DFT results

Calculations on hexagonal BaZrSe3 with r2SCAN+rVV10 yield a spectral position of the reflectivity minimum of 400 nm and a R_min at the reflectivity dip of 24 %. With r2SCAN, we obtain for Co3CuN [Pm-3m] a spectral position of the reflectivity minimum of 400 nm and a R_min at the reflectivity dip of 37 %. Calculations on MgAgSn [I4/mmm] with r2SCAN yield a spectral position of the reflectivity minimum of 490 nm and a R_min at the reflectivity dip of 74 %. Calculations on SrPd2Ga3 [P6/mmm] with r2SCAN yield a spectral position of the reflectivity minimum of 480 nm and a R_min at the reflectivity dip of 44 %. Calculations on RbCdIn6 [P4/mmm] with r2SCAN yield a spectral position of the reflectivity minimum of 480 nm and a R_min at the reflectivity dip of 62 %. With r2SCAN, we obtain for Ba2Pd3P [Pmm2] a spectral position of the reflectivity minimum of 660 nm and a R_min at the reflectivity dip of 42 %. Calculations on Ca2Au3P [Pmm2] with r2SCAN yield a spectral position of the reflectivity minimum of 560 nm and a R_min at the reflectivity dip of 35 %. Calculations on Y2PtAu3 [Pmm2] with r2SCAN yield a spectral position of the reflectivity minimum of 520 nm and a R_min at the reflectivity dip of 35 %. Calculations on YAuZn3 [Cmcm] with r2SCAN yield a spectral position of the reflectivity minimum of 390 nm and a R_min at the reflectivity dip of 43 %. With r2SCAN, we obtain for Y3Au2In3 [P-62m] a spectral position of the reflectivity minimum of 510 nm and a R_min at the reflectivity dip of 46 %. Calculations on CaPdAs [P-6m2] with r2SCAN yield a spectral position of the reflectivity minimum of 710 nm and a R_min at the reflectivity dip of 15 %. Calculations on LiHfAl6 [P4/mmm] with r2SCAN yield a spectral position of the reflectivity minimum of 650 nm and a R_min at the reflectivity dip of 59 %. Calculations on LaAgAu2 [Fm-3m] with r2SCAN yield a spectral position of the reflectivity minimum of 620 nm and a R_min at the reflectivity dip of 54 %. With r2SCAN, we obtain for La2TiIr4Ge3 [P-4m2] a spectral position of the reflectivity minimum of 690 nm and a R_min at the reflectivity dip of 44 %. Calculations on Cu2GeTe2Se [Cmc2_1] with r2SCAN+rVV10 yield a spectral position of the reflectivity minimum of 490 nm and a R_min at the reflectivity dip of 30 %. Calculations on YSc3Se4 [Cmmm] with r2SCAN yield a spectral position of the reflectivity minimum of 420 nm and a R_min at the reflectivity dip of 6 %.